r2SCAN+rVV10 run on unsupported 6-cation-layer (010) slab cleaved from ferroelectric o-HfO₂ (Pca21), polar axis [001], HCl-covered surfaces (2 HCl/26 Å² each) (remark: not checked against measurements; sensitive to the arrangement of H; the k-mesh can miss a band edge) finished: electron affinity from the bulk CBM, averaged over both surfaces = 3.75 eV
one-shot HSE06 on r2SCAN+rVV10 orbitals and geometries run on substrate-free Hf₀.₅Zr₀.₅O₂ film 6 cation layers thick, cut parallel to the (001) plane of the tetragonal P42/nmc crystal, 3.6 x 3.6 x 5.2 Å reference cell for hkl, interleaved Hf and Zr planes, top and bottom surfaces each with 2 HF adsorbed per 26 Å² cell (remark: not checked against measurements; it may have no barrier to the lower form; sensitive to the arrangement of H; only metastable; the k-mesh can miss a band edge) finished: electron affinity from the bulk CBM, averaged over both surfaces = 2.71 eV
one-shot HSE06 on r2SCAN+rVV10 orbitals and geometries run on slab model of the monoclinic ZrO₂ (110) surface (P21/c, free-standing, 5 cation layers), clean surface (remark: not checked against measurements; the k-mesh can miss a band edge) finished: electron affinity (EA) from the bulk conduction band minimum, higher-vacuum-level face = 1.59 eV, χ (bulk CBM, lower-E_vac side) = 1.55 eV